DFT results

We ran HSE06 on VNbCa3O8 in #8 and found that its average distance from V to its 4 nearest neighbors is 1.707 angstrom and its average distance from Nb to its 4 nearest neighbors is 1.831 angstrom.
When VTa3Hf2C4 in #5 is calculated with r2SCAN, the average distance from V to its 4 nearest neighbors is 2.085 angstrom and the average distance from Ta to its 4 nearest neighbors is 2.162 angstrom.